Calculated properties

HfF4(-111), reaction Hf* + 4 F* + 4 Al(CH3)3(g) → Hf vacancy + Hf(CH3)4(g) + 4 AlF(CH3)2(g) at a top Hf atom (originally bonded to 6 F), 1.78 nm² cell by HSE06-D3(BJ)//r²SCAN+rVV10 (remark: r2SCAN+rVV10 missed its lab check on which materials etch) → energy change of the overall reaction per etched atom 3.98 eV